Computed values

1. gas-phase EI fragmentation SiFI₂ + e⁻ → [SiI₂]⁺ + F + 2e⁻: r2SCAN-D4//ωB97X-D3(BJ) (remark: not checked against measurements) thermochemical threshold energy at 0 K 13.37 eV
2. 2H-molybdenum(IV) selenide, Re atom occupying a Mo lattice site (ReMo): DD-RSH-CAM distance from the Re atom to its nearest neighbour, Se (charge -1) 2.44 Å, displacement of the Re atom from the lattice site (charge -1) 0.28 Å
3. pristine Ru(0001), ordered monolayer of the carboxylic acid C3H6O2 (R-COOH → RCOO* + ½ H2, R = ethyl), surface density 5.29 molecules per nm², 1 in each cell: rev-vdW-DF2 (remark: this kind of calculation missed its lab check) monolayer thickness (from the uncoated surface's top atom to the molecules', not counting H) 4.3 Å
4. non-crystalline In–Ga–Zn oxide with [In]:[Ga]:[Zn] = 1:1:4, O atom (neighbours Ga at 1.90 Å (which has 4 O), Zn at 1.94 Å (4 O), Zn at 1.98 Å (3 O), Zn at 2.05 Å (3 O); 3.17 Å from the defect) at an O vacancy (charge 0; the missing O was bonded to 4 Zn; nearest metals Zn at 1.5 Å, Zn at 1.8 Å, Zn at 1.9 Å, Zn at 3.2 Å and Zn at 3.3 Å): HSE06 ΔSCF on r2SCAN geometries (remark: not checked against measurements; a learned potential made the glass) core-level O 1s binding-energy shift (relative to its element's mean in the defect-free film) 0.45 eV
5. an O vacancy with added Cl near the interface of amorphous Al2O3 on amorphous InGaZnO4, 0.4 Å into the amorphous Al2O3 from interface 2: r²SCAN (remark: one site in one model; includes a wider rearrangement of the stack; an unsure charge correction; a lower structure may be missing; not checked against measurements) binding energy (positive if bound) relative to a free Cl atom (Fermi level at the VBM of amorphous InGaZnO4) 0.15 eV, binding energy (positive if bound) relative to a free Cl atom (Fermi level at mid-gap of amorphous InGaZnO4) 0.90 eV, binding energy (positive if bound) relative to a free Cl atom (Fermi level at the CBM of amorphous InGaZnO4) 1.66 eV
6. coincidence interface of Mo(110) with Si-terminated 3C-SiC(111), near-coincidence 6:5 cell, rotated through 19.5°, SiC layer under 2.3% and 0.2% in-plane strain: RPBE (remark: not checked against measurements; an idealized interface; its electronic or magnetic state is unsure) work of cleaving inside the Mo, leaving its interfacial layer attached 5.27 J/m²
7. gas-phase reaction MgCp(NEt2) → MgCp + NEt2: PBE0-D3(BJ) (remark: not checked against measurements) bond dissociation enthalpy at 298 K 276.2 kJ/mol, reaction entropy at 298 K and 1 bar 161 J/(mol K)
8. theta-aluminum(III) oxide, Ga diffusing interstitially, path: the lowest for long-range travel along one line, charge +1: r²SCAN (remark: not checked against measurements) migration barrier 0.58 eV
9. zinc-blende carborundum, Zn atom occupying a Si lattice site (ZnSi), charge state 0, 2 unpaired spins: PBEsol (partly with r2SCAN force constants) + T-matrix and Boltzmann transport (remark: the same calculation in r2SCAN missed its lab check; leaves out scattering by the defect's spin or reorientation; may not be converged in the phonon mesh; rough, as it's largely extrapolated to long waves; rough, as its spin state depends on the k-points) lattice thermal conductivity at 300 K (1e21 defects/cm³) 68.6 W/(m K)
10. amorphous Al₂O₃ film on amorphous SiO₂, O atom (bonded to 3 Al at 1.80 to 1.87 Å; 2.7 Å from the defect's centre; 4.6 Å into the amorphous Al2O3 from the interface) at an O vacancy (charge +2; 4.4 Å into the amorphous Al2O3 from the interface) in a stack: HSE06 ΔSCF (remark: atoms' shifts narrowly missed their lab check; one small model of the interface; includes a wider rearrangement of the stack) core-level O 1s binding-energy shift (relative to the same atom without the defect) 2.99 eV
11. perovskite-type LaLuO₃, orthorhombic Pnma, pseudocubic axes a ≤ b ≤ c, single domain at 0 K, cell clamped at its zero-stress geometry: r2SCAN+rVV10 with PBEsol's Born charges and ε∞ (remark: not checked against measurements) permittivity between fields of ±1 MV/cm (along a) 32.7, polarization induced by 1 MV/cm (along a) 2.81 μC/cm², energy density stored at 1 MV/cm (along a) 1.41 J/cm³
12. Ru_n cluster (n = 3) on Si₀.₅Ge₀.₅(100)-(2×1) precovered with one H per dimerized surface atom, most stable structure found, including reactions with the surface: r2SCAN+rVV10 (remark: this method missed its lab check; an atom lies within the surface; may include a change of the surface itself; it reacts with the surface, and a lower structure may well be missing) binding energy per atom against isolated adatoms (positive if bound) 0.97 eV
13. rutile-phase TiO₂ containing 1 Al in place of Ti and 1 F in place of O per 8 formula units, most stable configuration found, (110)-oriented film coherently strained on RuO₂, Cm symmetry: LDA (remark: not checked against measurements) strain energy relative to the stress-free cell 94.0 meV per formula unit, mean in-plane stress (positive if tensile) 6.4 GPa, strain imposed on the film's plane through the basal lattice constant (positive if tensile) -2.36 %, strain imposed on the film's plane through lattice constant c (positive if tensile) 5.59 %
14. [Mn(H₂O)₆]³⁺ dissolved in water, quintet complex with an octahedral structure: B3LYP-D4/C-PCM with no outer waters highest harmonic wavenumber 3818 cm-1
15. methylated a-SiO₂ representing SiOCH, with surface densities of 2.8 nm⁻² for Si-CH₃ and 1.4 nm⁻² for OH, (1,3-cyclohexadiene)(p-cymene)ruthenium adsorbed on a full inhibitor layer of bis(dimethylamino)dimethylsilane (bound by SiMe2(NMe2)2 + H* → SiC4H12N* + C2H7N; 0.7 per nm²), cell footprint 1.45 nm², gas pressure set to 10 Pa: transition-state theory on HSE06-D3(BJ)//r2SCAN+rVV10 (remark: not checked against measurements; one patch of a glass that a learned potential made; the slab may have a lower form; with estimated vibrations) log10 of the equilibrium fractional coverage by the intact molecule, ignoring reactions (250 °C) -6.9
16. Zr₃Al (Pm3̄m), Al vacancy (VAl): PBEsol + dilute-defect thermodynamics (remark: the same calculation in r2SCAN missed its lab check on diffusion in compounds) effective (Arrhenius) formation energy at 300 °C (stoichiometric crystal) 2.26 eV, effective (Arrhenius) formation energy at 300 °C (0.2 at.% excess Al) 2.92 eV, effective (Arrhenius) formation energy at 300 °C (0.2 at.% excess Zr) 1.60 eV
17. cubic Sc2O3 (Ia-3), F on O's site next to a vacancy of O, in its lowest form at each charge: HSE (remark: the supercell may bias an open shell's anisotropy; its two charges lie on unlike sites or axes; not checked against measurements) transition level above the valence band top at a hydrostatic volume change of -1.5% (0/-1) 5.507 eV, transition level above the valence band top at a hydrostatic volume change of +1.5% (0/-1) 5.392 eV, transition level above the valence band top at -2% biaxial strain in the (001) plane in the most favourable orientation (0/-1) 5.533 eV, transition level above the valence band top at +2% biaxial strain in the (001) plane in the most favourable orientation (0/-1) 5.327 eV, transition level above the valence band top at -1% strain under uniaxial stress along [110] in the most favourable orientation (0/-1) 5.452 eV, transition level above the valence band top at +1% strain under uniaxial stress along [110] in the most favourable orientation (0/-1) 5.406 eV
18. gas-phase decomposition of the RuCl₃(NH₂)⁻ anion to NH₂⁻ and neutral RuCl₃: ωB97M-V//ωB97X-D3(BJ) (remark: not checked against measurements; a ground state's spin is unsure) dissociation energy at 0 K 5.22 eV
19. gas-phase reaction PH2(NMe2) → PH + HNMe2: PBE0-D3(BJ) (remark: not checked against measurements) reaction enthalpy at 298 K 206.6 kJ/mol, reaction entropy at 298 K and 1 bar 146 J/(mol K)
20. single selenium vacancy in a freestanding 2H-WSe₂ monolayer at a biaxial tensile strain of 2%: r2SCAN+rVV10+SOC (remark: such values missed their lab check) transition level above valence band (0/-1) 1.22 eV, transition level below conduction band (0/-1) -0.05 eV, transition level relative to the vacuum level (0/-1) -3.95 eV
21. Si(111) covered by 1 ML H (one per top Si atom), etch step (*Si)SiCl3 + HCl(g) → *SiH + SiCl4(g) (HCl breaking the last Si-Si back bond), 1.15 nm² surface cell: RPBE//r2SCAN+rVV10 (remark: not checked against measurements) adsorption energy before reaction (negative if bound) 0.06 eV, reaction energy (from the separated reactants to the separated products) -0.96 eV, reaction energy (from the separated reactants to the adsorbed products, before desorption) -0.88 eV, desorption energy of the gaseous product -0.08 eV
22. gaseous MoF3Cl, name: chlorotrifluoromolybdenum: r2SCAN-D4//ωB97X-D3(BJ) (remark: the singlet is spin-contaminated, so the true gap is probably about twice this) electronic energy of the singlet relative to the triplet 0.45 eV
23. non-crystalline In–Ga–Zn oxide with [In]:[Ga]:[Zn] = 4:2:3, Ga atom (bonded to 4 O at 1.80 to 1.89 Å) (the lower in coupling of 2 such), quenched sample no. 2, free of defects: LAK on r2SCAN geometries (remark: such values missed their lab check; a learned potential made the glass) quadrupole coupling C_Q of ⁷¹Ga 15.5 MHz
24. TiN(111)/o-Hf₀.₅Zr₀.₅O₂/TiN(111) heterostructure with extra O at an areal density of 5.6 nm⁻², Zr atom (bonded to 6 O at 2.00 to 2.58 Å and 1 Cl at 2.52 Å; bonded to the added Cl; 2.9 Å into the orthorhombic Hf0.5Zr0.5O2 from the electrode's outer plane that the polarization points away from) at Cl on O's site (1.6 Å into the orthorhombic Hf0.5Zr0.5O2 from the electrode's outer plane that the polarization points away from) in a stack: PBEsol ΔSCF on r2SCAN geometries (remark: atoms' shifts narrowly missed their lab check; one small model of the interface; the oxide has a head-to-head domain wall; without the defect, a final state screened by an electron from the metal, up to 1 eV under the poorly screened one; a final state screened by an electron from the metal, up to 1 eV under the poorly screened one) core-level Zr 3d binding-energy shift (relative to the same atom without the defect) -0.21 eV, initial-state part of the Zr 3d shift (relative to the same atom without the defect) 0.02 eV, final-state (screening) part of the Zr 3d shift (relative to the same atom without the defect) -0.23 eV